[r²SCAN+rVV10//rev-vdW-DF2] OH on EtCp-precovered Ir(111) (1.2 EtCp/nm²), 1.61 nm² cell (remark: the same calculation in rev-vdW-DF2 missed its lab check on clean surfaces; the clean surface's cell may differ in width): adsorption energy relative to that on the clean surface (positive = destabilized) = -0.03 eV
[rev-vdW-DF2] adsorbed Mo(CO)2 on Mo(321) with preadsorbed N at 10.8 atoms/nm², 1.11 nm² cell (remark: this method missed its lab check on clean surfaces; the surface itself rearranges; the layer rearranges into a higher form than its reference, and a lower one may exist; the layer has a lower arrangement that the search missed; the search may have missed a lower arrangement of the layer; the clean surface was searched harder than the layer): adsorption energy relative to that on the clean surface (positive = destabilized) = 1.35 eV
[r²SCAN+rVV10//rev-vdW-DF2] SiH3Cl/Si-terminated TaSi2(10-12) with an Cl precoverage of 9.2 nm⁻², 1.53 nm² cell (remark: the same calculation in rev-vdW-DF2 missed its lab check on clean surfaces; the surface itself rearranges; the layer rearranges into a lower form than its reference; it may split as it lands; may include a further rebuilding of the surface; the layer is metastable; it binds differently on the clean surface): adsorption energy relative to that on the clean surface (positive = destabilized) = 0.79 eV
[RPBE//rev-vdW-DF2] adsorbed RhF6 on Rh(111) with preadsorbed Zn at 15.9 atoms/nm², 1.01 nm² cell (remark: the same calculation in rev-vdW-DF2 missed its lab check on clean surfaces; it may split as it lands; it binds differently on the clean surface): adsorption energy relative to that on the clean surface (positive = destabilized) = -0.82 eV